First-principles data

crystal	space group	functional	remark	volume [Å³ per atom]
tetragonal Ag7Cr	I4/mmm	PBEsol	not the ground state	16.6